## amorphous HfO2 with 6.7 OH per nm², reaction acetone → C3H5O* + H* (as an enolate), 1.19 nm² cell
ωB97M-V//r2SCAN+rVV10 results
remark: r2SCAN+rVV10 missed its lab check on barriers; one patch of a glass that a learned potential made
activation barrier (from the adsorbed state): 1.04 eV
transition-state energy (relative to the separated reactants): -0.07 eV

## bare TiN(100) slab, reaction Y(MeCp)3 → C18H20Y* + H* (by C-H scission, on the surface's metal atoms; Y(MeCp)3 = tris(methylcyclopentadienyl)yttrium), 1.16 nm² cell
r2SCAN+rVV10 results
remark: this method missed its lab check on barriers
activation barrier (from the adsorbed state): 1.07 eV
transition-state energy (relative to the separated reactants): -0.07 eV